Computed values

crystal, space group, system, method, cohesion energy [eV/atom], expt.
Ta2NiS5 (tantalum nickel sulfide), Cmcm, -, r2SCAN, 5.45, -
rock-salt AgF, Fm-3m, -, r2SCAN, 3.01, "cohesive energy = 571 kJ/mol, or 2.96 eV per atom (heats of formation)"
Mn5Si3O12, Ia-3d, -, r2SCAN, 5.65, -
hcp zinc metal, P6_3/mmc, -, r2SCAN+rVV10, 1.68, cohesive energy = 1.35 eV per atom (hcp)
KBO2, R-3c, -, r2SCAN, 5.65, -
La3Ni, Pnma, -, r2SCAN, 4.27, -
monoclinic diboron trisulfide, P2_1/c, -, r2SCAN+rVV10, 4.85, B2S3 (phase not stated): cohesive energy = 4.4 eV per atom (heats of formation)
calcite-type vanadium(III) borate, R-3c, -, r2SCAN, 6.49, -
beta-gallia, -, -, r2SCAN, 4.93, cohesive energy = 4.94 eV per atom (heats of formation)
KF, Fm-3m, on the r2SCAN structure, diffusion Monte Carlo, 3.81, cohesive energy = 175.8 kcal/mol (experimental atomization energy per formula unit)
tetragonal strontium dicarbide, I4/mmm, using the r²SCAN-relaxed structure, diffusion Monte Carlo, 5.80, -
InTe (indium(II) telluride), Fm-3m, -, r2SCAN+rVV10, 2.97, -
CePt2, Fd-3m, -, r2SCAN+rVV10, 6.63, -
Heusler Ni2NbAl, -, -, r2SCAN, 5.27, -
cubic cerium(IV) oxide, -, -, r2SCAN+rVV10, 7.12, -
L21 Ni2TaAl, -, -, r2SCAN, 5.66, -